Calculated properties

We ran RPBE on rescaled r2SCAN geometries on cleavage along a (10$\bar{1}$0) plane doped with C at N sites in TaN (#187) (WC-type, C at 2.95 atoms/nm² (1 per 4 primitive cells of the plane), neutral cell, cleavage between planes 1.70 Å apart, N outermost on one fracture face and Ta on the other) (remark: not checked against measurements; may be of another magnetic state; the guest affects this cut only indirectly) and found that its W$_{sep}$(with C) − W$_{sep}$(pure) per C atom for rigid cleavage is -0.55 eV, its rigid-block cohesive strength estimated at the separation of maximum traction in r2SCAN is 50.0 GPa and its relative shift of the maximum traction from the pure-crystal value, estimated at the opening of maximum traction in r2SCAN is -9.7 %.